[r²SCAN] H1 In1 K1 Sb1(11-20) surface (R3m), 13.6 Å slab: ionization energy = 4.10 eV
[r2SCAN+rVV10] LiC2HO2 (P-1), (010) surface, 14.1 Å film: CBM depth below vacuum = 3.24 eV
[HSE06+D3(BJ)] S2 Se4 Sn2 Ta1 (P3m1), neutral Se-on-S antisite (Se_S) (next to 3 Sn), 36-atom simulation cell, with respect to the elemental phases (remark: doubtful: it includes the strain energy of another functional's geometry): ΔEf = 0.22 eV
[CAM-B3LYP] InGa3Te3Se (P3m1), Bi substituting for Se, 1 in 4: theoretical widest band gap in the vicinity of the Fermi level = 1.535 eV, theoretical ε(lowest unoccupied) − ε(highest occupied) = 0.000 eV
[r2SCAN+D3(BJ)] In2AlAs3 (C2), (100) surface, 18.9 Å film: CBM depth below vacuum = 4.04 eV
[r2SCAN+rVV10] Mo5Cr4 (I4/mmm): formation energy = 0.21 eV/atom
[SCAN+rVV10] Au1 Ga3 Hf3 (C2/m) (remark: doubtful: it includes the strain energy of another functional's geometry): formation energy = -0.64 eV/atom
[HSE12] Fe2 K1 Se3 (Cmcm): total magnetic moment per atom = 1.03 μB/atom
[HSE06] Cs2GeF2Cl4 (I4/mmm), (100) surface, 3.5 Å film: surface energy = 0.13 J/m²
[vdW-DF-C09] Y2Se2Te (Immm), P substituting for Te, 1 in 7 (remark: doubtful: it includes the strain energy of another functional's geometry): substitutional energy = 1.69 eV
[LDA] Mo1 Ni2 Si3 (Pmc21), vanadium replacing Mo, 1 of 4 replaced: N(E) within ~0.4 eV of EF = 0.304 states/eV per atom
[HSE03] Al3 N4 Ti1(100) surface (I4/mmm), 10.3 Å slab: work function Φ = 1.90 eV
[HLE17] Ca1 F6 Sn1(001) surface (Fm-3m), 12.7 Å slab: theoretical min. direct gap = 5.830 eV
[BEEF-vdW] Sb2 Te1 Zn1 (R3m), I replacing Te (I_Te), 1 of 7 replaced: theoretical widest band gap in the vicinity of the Fermi level = 0.223 eV, theoretical ε(lowest unoccupied) − ε(highest occupied) = 0.000 eV
[r²SCAN] Hf1 O8 Ta2 Ti1 (Cm), N replacing O (N_O) (site 4 of 8), 1 of 24 replaced: unit-cell edge length a = 10.68 Å, lattice parameter b = 3.885 Å, c-axis length = 8.042 Å, doped-site bond distance d_avg, averaged over the 3 nearest neighbours = 1.964 Å, relative change in volume per atom = 0.528 %
[EV93] Sn4 Zr5 (P63/mcm): N(E) within ~0.4 eV of EF = 0.602 states/eV per atom